With r2SCAN meta-GGA, we obtain for vacant O site near the junction of Si4O5N2 with the (001) surface of Si (4.8 Å deep in amorphous Si4O5N2 measured from interface 2, site bonded to 2 Si atoms, Fermi level at the VBM of Si, O2 molecules as reservoir) (remark: one site in one model; the carrier is trapped on other atoms nearby; its rebonding leaves an atom further out short of a bond; not checked against measurements) a defect formation energy E_f for q = +1 of 6.63 eV.
Calculations on an In atom (neighbours O at 2.15, 2.17, 2.22 and 2.43 Å; H at 1.73 Å; nearest metal Ga at 3.17 Å; 1.73 Å from the defect) at an O vacancy holding two H (charge 0; as two H on metals; the missing O was bonded to 3 In and 1 Ga; nearest metals Ga at 1.8 Å, In at 2.3 Å, In at 2.4 Å, In at 2.5 Å and In at 3.6 Å) in amorphous In-Ga-Zn-O (In:Ga:Zn = 10:1:1) with r2SCAN meta-GGA (remark: not checked against measurements; a learned potential made the glass; includes a lasting rearrangement of the glass; with the core hole its sign may differ) yield an initial-state ΔBE(In 1s) vs. the In mean in the defect-free film of 0.50 eV and a ΔE_B(In 1s, initial state) with respect to the same site in the defect-free cell of -0.32 eV.
With r2SCAN+rVV10, we obtain for ClF3 on 2×1-reconstructed Si0.5Ge0.5(100) with both atoms of each dimer capped by one Cl (molecular adsorbate, areal density 0.82 nm⁻²) (remark: one random arrangement of the alloy; at best metastable, as a reacted form is lower in r2SCAN+rVV10) a surface distortion energy of 0.15 eV, an adsorbate deformation energy of 0.16 eV, an E_int between the deformed adsorbate and surface of -0.79 eV, an E_c^nl contribution to E_ads of -0.25 eV, a change in zero-point vibrational energy on adsorption of 0.01 eV and a harmonic wavenumber of the highest-frequency adsorbate mode of 660 cm-1.
With r2SCAN+rVV10, we obtain for the reaction O-H* + TaCl5 → O-TaCl4* + HCl (first ligand exchange) on hydroxylated monoclinic ZrO2(-111) surface with a bridging OH density of 4.5 nm⁻² (1.33 nm² surface cell) (remark: this method missed its lab check on barriers; a more strongly bound state lies off this path; the saddle covers only part of the step) an activation barrier relative to the adsorbed state of 0.50 eV.
Calculations on O3 adsorbed on bare Ru(10-10) (coverage 1.09 per nm², intact) with r2SCAN+rVV10 (remark: at best metastable, as a reacted form is lower in r2SCAN+rVV10) yield a min. d(O–Ru), adsorbate O to surface Ru of 1.89 Å and a largest Δd(O-O) on adsorption of 0.149 Å.
With rev-vdW-DF2, we obtain for the reaction SiF2I* → SiF2* + I* on Co/Si-terminated CoSi2(110) (remark: not checked against measurements) a reaction energy E_rxn, non-interacting separate adsorbates of 0.07 eV.
With LAK on r2SCAN geometries, we obtain for an O atom (bonded to 4 In; to 3 In without the defect; 3.97 Å from the defect) at interstitial H (charge +1; as a hydroxyl; nearest metals Zn at 2.3 Å, In at 2.6 Å, In at 2.6 Å, In at 2.6 Å and In at 3.0 Å) in amorphous In-Ga-Zn-O (In:Ga:Zn = 3:1:1) (remark: such values missed their lab check; a learned potential made the glass; the structure isn't a minimum in HSE06; includes a lasting rearrangement of the glass) an oxygen-17 quadrupolar coupling C_Q of 2.47 MHz.
Calculations on the recoil ejection of H from the surface of clean Ge(100)-p(2×2) buckled-dimer surface after addition of 4.7 HCl per nm² (H atom 0.50 Å below the topmost atom, with 1 H-Ge bond to the surface, recoil along the outward surface normal, 1.28 nm² cell, 0 K) with r2SCAN meta-GGA (remark: Bader's method divides the host's own bonds unreliably) yield a mean Bader charge on the bonded Ge neighbors before the kick of 0.63 e.
With r2SCAN meta-GGA, we obtain for magnesium incorporated on the silicon sublattice neighboring a copper interstitial defect in α-quartz silicon(IV) oxide (net charge -1 e) (remark: such values missed their lab check) an initial-state O 1s core-level shift ΔE_B with respect to the perfect crystal for the atom at 3.3 Å from the defect centre of 0.49 eV, an initial-state Si 2p core-level shift ΔE_B with respect to the perfect crystal for the atom at 3.5 Å from the defect centre of -1.80 eV, an initial-state O 1s core-level shift ΔE_B with respect to the perfect crystal for the atom at 3.5 Å from the defect centre of -0.16 eV, an initial-state O 1s core-level shift ΔE_B with respect to the perfect crystal for the atom at 3.7 Å from the defect centre of -0.85 eV, an initial-state Si 2p core-level shift ΔE_B with respect to the perfect crystal for the atom at 3.8 Å from the defect centre of -1.83 eV and an initial-state Si 2p core-level shift ΔE_B with respect to the perfect crystal for the atom at 4.1 Å from the defect centre of -0.20 eV.
With LDA on r2SCAN+rVV10 geometries, we obtain for a free-standing (101) slab of tetragonal (P42/nmc) Hf0.5Zr0.5O2 with 5 cation layers (2 H2O adsorbed on each side of the slab per 45 Å² cell, Hf and Zr on alternating planes, indexed to a 3.6 × 3.6 × 5.2 Å bulk cell) (remark: not checked against measurements; it may have no barrier to the lower form; sensitive to the arrangement of H; only metastable) a size of the vacuum-level shift from one face to the other of 0.15 eV.
With r2SCAN on r2SCAN+rVV10 geometries, we obtain for a C atom (in C11H24N3Zr; bonded to 3 H, N and Zr) of reacted ZrCp(NMe2)3 (turned into C11H24N3Zr (with H from the slab, on Hf and O)) on OH-terminated m-HfO2(001) (7.6 bridging OH nm⁻²) (adsorption density 0.95 nm⁻²) (remark: other products may be lower) a ground-state partial charge on C from Bader analysis of 0.20 e, a Bader charge of C with the core hole (hole charge included) of -0.85 e and a core-hole-induced increase in the adsorbate's Bader electron count (overestimates CT) of 0.16.
Calculations on an O atom (bonded to 2 Ga and 1 Zn; 3.23 Å from the defect) at an O vacancy (charge 0; the missing O was bonded to 1 Ga and 3 Zn; nearest metals Zn at 1.6 Å, Zn at 1.6 Å, Zn at 1.9 Å, Ga at 2.2 Å and Ga at 3.2 Å) in amorphous Ga-Zn oxide (Ga:Zn = 1:1) with r2SCAN meta-GGA (remark: not checked against measurements; a learned potential made the glass; with the core hole its sign may differ) yield an initial-state ΔBE(O 1s) vs. the O mean in the defect-free film of -0.46 eV and a ΔE_B(O 1s, initial state) with respect to the same site in the defect-free cell of -0.14 eV.
Calculations on B on N's site next to Be on B's site in h-BN (P63/mmc) (at the measured lattice, charge +3) with r2SCAN meta-GGA (remark: such values missed their lab check) yield a mean initial-state N 1s binding energy shift of 2 atoms at 1.6 Å from the defect centre, relative to the pristine crystal of 3.83 eV, an initial-state N 1s core-level shift ΔE_B with respect to the perfect crystal for the atom at 2.6 Å from the defect centre of 4.61 eV, an initial-state ΔE_B(N 1s) w.r.t. perfect crystal (avg. of 2 atoms at r = 2.7 Å from defect center, lower-valued of 2 site types at this r) of 2.85 eV, an initial-state N 1s core-level shift (CLS, binding-energy scale) from pristine bulk for one atom in the shell 2.7 Å from the defect center, higher in value of the shell's 2 site classes of 3.57 eV and a mean initial-state N 1s binding energy shift of 2 atoms at 3.5 Å from the defect centre, relative to the pristine crystal of 2.27 eV.
With rev-vdW-DF2, we obtain for N-terminated ε-TaN(10-11) slab with P in a subsurface interstitial position (1.2 P atoms/nm², lowest-energy site 2.15–4.3 Å below the surface) (remark: a host atom moved far off its site) a h_P above the clean-surface top atomic plane of -3.67 Å, a nearest P–N separation of 1.76 Å, a nearest P–Ta separation of 2.31 Å and a net charge on phosphorus (Bader partitioning) of 0.02 e.
With RPBE//rev-vdW-DF2, we obtain for COOH(ads) on CO-precovered Rh(211) with a CO areal density of 5.6 × 10^14 cm⁻² (surface cell area 1.07 nm²) (remark: the same calculation in rev-vdW-DF2 missed its lab check on clean surfaces) a formation energy w.r.t. H2O(g) + CH4(g) + H2(g) of 2.26 eV and an adsorption energy difference from the bare surface (positive if weaker) of 0.57 eV.
Calculations on wurtzite ZnO doped with 25% Co on the cation sites (fully relaxed Zn36Co12O48 supercell, one special quasi-random structure) with GGA-PBEsol (remark: the same calculation in HSE06 missed its lab check; an electronic state is unsure) yield a calculated E_gap (counting any defect levels) of 0.00 eV.
Calculations on germanium incorporated on the silicon sublattice neighboring a hydrogen interstitial defect in 4H-carborundum (Si k-site, spin moment 0 μB at q = +1, 1 μB at q = 0, not the ground-state structure at q = +1 but a metastable one) with DD-r2SCAN + one-dimensional multiphonon theory with HSE06 coupling (remark: one charge is never the lowest (negative U); one vibration describes it poorly; such values missed their lab check badly, and real capture can be far faster) yield a direct MPE hole capture cross section at room temperature (initial charge 0) of 3.4e-16 cm².
With r2SCAN meta-GGA, we obtain for substitutional La solute on the Ti site at the (0001) deformation fault (I2) in titanium (P63/mmc) (remark: not checked against measurements) a segregation energy at the site closest to the fault plane (negative = bound) of -0.610 eV.
Calculations on the reaction Mo(C6H6)2* → Mo(C6H6)* + C6H6* on Si-terminated tetragonal MoSi2(112) precovered with 19.4 Mo per nm² (1.65 nm² cell) with harmonic transition-state theory on rev-vdW-DF2 (remark: this method missed its lab check on clean surfaces' barriers; the surface itself rearranges; an adsorbed state may be short-lived; the barrier may be far too high, as the path may not begin at the reactant's lowest pose; only an estimate, as no saddle converged; may be too fast, as any rise to the separated fragments isn't counted) yield a log10(k_f/s⁻¹) at 200 °C of -6.4, a log10(k_f/s⁻¹) at 300 °C of -3.1 and a log10(k_f/s⁻¹) at 400 °C of -0.7.
With HSE06 + transition-state theory with r2SCAN prefactors, we obtain for hydrogen interstitial (H_i) in a-In-Ga-Zn-O with In:Ga:Zn = 3:1:2 (remark: a learned potential made the glass; the activation energy is too high, to judge by measurements) a sample-to-sample σ of the diffusion activation energy E_a(D), charge +1, temperature range 100–400 °C of 0.18 eV.
With LAK on r2SCAN geometries, we obtain for an In atom (bonded to 6 O; to 5 O without the defect; 3.18 Å from the defect) at interstitial H (charge -1; as a hydroxyl; nearest metals In at 2.6 Å, In at 2.7 Å, In at 3.2 Å, In at 3.2 Å and In at 3.4 Å) in amorphous In-Zn mixed oxide with a molar In-to-Zn ratio of 1:1 (remark: such values missed their lab check, which had only other elements; a learned potential made the glass; it may ionize in a larger cell; metals trap two of the electrons, and in HSE06 such forms are almost never as stable as charge +1; the sign means little, as η is near 1) a quadrupole coupling constant C_Q of ¹¹⁵In of -298 MHz.
With PBEsol ΔSCF on HSE06 geometries, we obtain for an O atom (bonded to 2 Si at 1.63 to 1.64 Å with an angle of 129°; 2.7 Å from the defect's centre; 0.5 Å into the amorphous SiO2 from the interface) at N on C's site with added H (charge 0; 2.1 Å into the 4H-SiC from the interface) in a stack of SiO2/4H-SiC(11-20) interface (remark: atoms' shifts narrowly missed their lab check; one small model of the interface) an O 1s core-level shift (CLS) referenced to the same atom in the defect-free cell of 0.22 eV, an initial-state term of ΔE_B(O 1s) relative to the same atom in the defect-free model of 0.03 eV and a final-state (screening) contribution to the O 1s binding energy shift relative to the same atom in the defect-free structure of 0.19 eV.
Calculations on a Zn atom (bonded to 4 O at 1.94 to 2.01 Å) in amorphous In-Zn mixed oxide with a molar In-to-Zn ratio of 2:1 (quenched, defect-free, sample ID 6) with HSE06 on r2SCAN geometries (remark: such values missed their lab check; a learned potential made the glass) yield a zinc-67 quadrupolar coupling C_Q of -8.6 MHz.
Calculations on a vacant O site near the amorphous SiO2/monolayer MoS2 interface (in a-SiO2, 3.5 Å from interface 2, site bonded to 2 Si, E_F at the monolayer MoS2 VBM, referenced to molecular O2) with HSE06+D3(BJ) (remark: one site in one model; includes a wider rearrangement of the stack; not converged with the cell's size; not checked against measurements) yield a defect formation energy E_f for q = +2 of 5.23 eV and a defect formation energy E_f for q = +1 of 5.93 eV.
With rev-vdW-DF2, we obtain for the band of the symmetric C-H stretch of CH3 bonded to Ir (one mode per cell) at the reacting site before the step Me* → CH2* + H* (earlier: Me is adsorbed alone) on bare Ir(111) (1.0 nm² cell) an average bond length for the stretching mode of 1.100 Å.
Calculations on palladium incorporated on the silicon sublattice in iridium monosilicide (Pnma) (Δμ_i ≤ 0 and vacancy E_f ≥ 0 as the only bounds on the rich limits, no limits from other compounds) with RPBE on r2SCAN geometries (remark: not checked against measurements) yield a dissolution energy of Pd from bulk Pd (Ir-rich) of 1.52 eV and a dissolution energy of Pd from bulk Pd (Si-rich) of 2.84 eV.
Calculations on a Si dangling bond with N, N, O back bonds plus an extra SH, near the interface of Si2N2O and Si(001) (3.4 Å into the a-Si2N2O from interface 2) with HISS (remark: one site in one model; the site was built around H, so may be tight; a lower structure may be missing; its depth differs with its charge; not checked against measurements) yield a binding energy of SH at the defect relative to a free SH radical (positive if bound), same charge 0 before and after of 1.40 eV, an energy released on binding a free SH radical, E_F at the VBM of Si of -0.59 eV, a SH-radical binding energy, positive if bound, Fermi level at the gap center of Si of 0.11 eV and a binding energy (positive if bound) relative to a free SH radical, Fermi level at the CBM of Si of 0.82 eV.
With RPBE//rev-vdW-DF2, we obtain for bond scission in Nb(CH3)3Cl2* yielding Nb(CH2)(CH3)2Cl2* + H* on Si-terminated NbSi2(10-12) after adsorption of an additional 13.7 Si atoms nm⁻² (surface cell area 1.53 nm²) (remark: an adsorbed state may be short-lived; a ligand has nearly left the adsorbed molecule; the layer has a lower arrangement that the search missed; the reactant is unbound in this method, so this means little) an intrinsic activation energy of the surface step, from the adsorbed reactant of 1.08 eV.
Calculations on a bilayer of boron phosphide on WSSe (S-W-Se from the bottom) sliding from AbA Ba to AbA Cb stacking (stacking sequence read from the bottom up, capital letters denote anions, lattice-matched by strain) with DFT-LDA (remark: not checked against measurements) yield a peak interlayer shear stress (out of AbA Cb stacking) of 582 MPa.
Calculations on the gas-phase dissociative ionization e⁻ + Ni(vtms)(CO)3 → Ni(vtms)(CO)2 + CO⁺ + 2 e⁻ (vtms: vinyltrimethylsilane) with PBE0-D3(BJ)//ωB97X-D3(BJ) (remark: not checked against measurements) yield a thermochemical threshold at 0 K of 14.66 eV.
Calculations on CH3C(O)CHCCH2 adsorbed on Si-terminated PtSi(011) (axes b < a < c) precovered with 15.8 Si per nm² (1.58 nm² cell) with rev-vdW-DF2 (remark: the surface itself rearranges; the search may have missed a lower arrangement of the layer) yield a minimum bond length from adsorbed-species carbon to surface silicon of 1.90 Å, a minimum bond length from adsorbed-species oxygen to surface silicon of 1.71 Å, a longest carbon-carbon bond length in the adsorbate of 1.56 Å and a C-O bond length of the adsorbed species of 1.38 Å.
Calculations on the fourth transition state in the aqueous cleavage of the Si-N bond of SiF3-NHSiH3 (a cluster model of silicon nitride) by F⁻ (6 further explicit waters, etchant at 1 mol/L, associative path; at this point: 2 H transfers) with B3LYP-D4/C-PCM yield a Si–N distance to the leaving group of 1.968 Å and a magnitude of the unstable-mode frequency of 758 cm-1.